Calculated properties

HSE06 gives Ni6SiGa in P4/mmm (remark: doubtful: the average over energy may be far from the value at the Fermi level itself, and can even change the other way) a D(E) averaged from about 0.2 eV below to about 0.2 eV above E_F of 0.155 states/eV per atom. HSE06 gives smithsonite (zinc(II) carbonate) ((11-20) biaxial strain, ε = -1%) a theoretical direct band gap of 6.835 eV. LDA predicts that Pb4CdS3Se2 in I4mm, tetragonal has a heat of formation of -0.55 eV atom⁻¹. PBEsol predicts that Ru2Ti2CN in Pm (remark: doubtful: it relaxed to a cell whose proportions differ from the given one's by over 8%) has a polycrystalline P-wave velocity of 7.157 km/s, a v_t (polycrystal) of 3.684 km/s and a Debye temperature derived from elastic moduli of 544.3 K. PET-MAD-S 1.6 (machine-learned potential) predicts that V4WRu in Cmmm, orthorhombic ((001) biaxial strain, ε = -2%) has a lowest zone-centre optic mode frequency (negative when imaginary) of 160.3 cm⁻¹. WC gives ordered Mg0.4Cd0.6Te in I-4m2, tetragonal (ε_[100] = +2.4%, uniaxial) a volume per atom of 33.9 A^3/atom. BEEF-vdW predicts that Pt3SSe3Te2 in P3m1, trigonal has a D(E) averaged from about 0.2 eV below to about 0.2 eV above E_F of 0.253 states/eV per atom. r2SCAN predicts that Mg2AsI in R3m, rhombohedral has a volume per atom of 27.4 A^3/atom.